Computed values

Crystal & Theory & Result \\
\hline
substitutional Sb on Si site 1 of plane 3, with 4 Si nearest neighbors, in sample 7 of an amorphous Ti0.50Si0.50 contact to Si & HSE06 with spin–orbit coupling & segregation energy E_seg from the bulk 0 eV; ΔΦBn -0.465 eV \\
Cu Σ9(114) GB + S_i (site 1) + C_Cu (loose site) & r2SCAN (our DFT code, on a learned potential's structure) & specific resistance 0.798 fΩ m² \\
a Σ27(115) grain boundary in Cu with O in hole 1 & r2SCAN (our DFT code, on a learned potential's structure, mesh ang: 32) & mean segregation energy ΔE_seg per point defect -0.91 eV \\
Si jump along O-Si⁴⁺-O around site 8 (Si-O-Si bond angles of 129° and 153°) in Si(110)/SiO2 interface model A strained by +3.2% & HSE06 (CP2K, on relaxed structures, arrangements: 3, test path: True) & energy barrier for the hop 0.52 eV \\